Calculated properties

r2SCAN+rVV10 gives C-alloyed anatase TiO2 with 1 C on the Ti sublattice per 16 formula units (fully relaxed) (remark: this method missed its lab check; these methods wrongly put other TiO2 phases below rutile) an energy relative to the rutile phase of 21.6 meV per formula unit. HSE06 gives interstitial H near the interface of Al2O3 on Al0.25Ga0.75N(0001) (4.6 Å into the amorphous Al2O3 from interface 2, the N face, (000-1), of Al0.25Ga0.75N against Al2O3, bonded to 1 O at charge +1, bonded to 2 Al at charge -1, Fermi level at the VBM of Al0.25Ga0.75N, against H2 molecules) (remark: one site in one model; its depth differs with its charge; not checked against measurements) a formation energy (charge +1) of -2.46 eV. rev-vdW-DF2 gives Mg4 cluster adsorbed on clean AlN(10-10) (putative global minimum, unreacted with the surface) (remark: the same calculation in r2SCAN+rVV10 missed its lab check; a much lower form may have been missed; a cluster changed between flat and heaped in this method; the flat form isn't level) a binding energy per atom against isolated adatoms (positive if bound) of 0.08 eV, an energy to detach one atom as an isolated adatom of 0.38 eV, an energy per atom relative to the bulk metal of -0.03 eV and a binding energy per atom against free atoms (positive if bound) of 1.40 eV. a collision-limit estimate on ωB97M-V//PBE0-D3(BJ) gives the gas-phase reaction Ir(C5Me5)(chd) → Ir(chd) + C5Me5 (chd: 1,3-cyclohexadiene) (remark: not checked against measurements) a log10 of an upper bound on the high-pressure rate constant in s⁻¹ (200 °C) of -37.6, a log10 of an upper bound on the high-pressure rate constant in s⁻¹ (300 °C) of -27.4 and a log10 of an upper bound on the high-pressure rate constant in s⁻¹ (400 °C) of -20.2. rev-vdW-DF2 predicts that EtCp adsorbed on Ni/Si-terminated NiSi(111) precovered with 1.9 (EtCp) per nm² (1.54 nm² surface supercell) (remark: this method missed its lab check on clean surfaces; the clean surface's cell may differ in width) has a change in adsorption energy from the clean surface (positive if weaker) of 0.17 eV. rev-vdW-DF2 gives RhO(chd) adsorbed on Rh(100) (chd: 1,3-cyclohexadiene) (remark: this method missed its lab check) a formation energy (against Rh(s), CH4(g), H2O(g) and H2(g)) of 5.12 eV. HSE06 predicts that interstitial H near the interface of pseudomorphic Ge on Si(001) (7.3 Å from interface 1 into the Ge, q = +1: bonded to 2 Ge, q = -1: bonded to 1 Ge) (remark: one site in one model; a metastable level; a charge may be bound only by the small cell; this method missed its lab check) has a transition level above valence band of Ge (+1/0) of 0.25 eV, a transition level below conduction band of Ge (+1/0) of 0.20 eV, a transition level above valence band of Si (+1/0) of 1.21 eV and a transition level below conduction band of Si (+1/0) of -0.08 eV. r2SCAN+rVV10 gives the band of the C-C stretch of CH3 bonded to C (mixed with the skeletal bend at C bonded to three C and Hf; 2 modes per cell) at the reacting site after the step Si-H* + Hf(MeCp)2Me(OMe) → Si-Hf(MeCp)2(OMe)* + CH4 on (2×1)-reconstructed Si(100) surface with each dimer atom capped by a single H (1.2 nm² supercell) (remark: not checked against measurements; the product may have lower forms) an infrared intensity (per cell, field normal to the surface) of 0.2 km/mol.